Computed values

r2SCAN gives tetragonal V4W4Mo in No. 139 an average Bader charge of V of 0.51 e, an average Bader charge of W of -0.49 e and an average Bader charge of Mo of -0.08 e.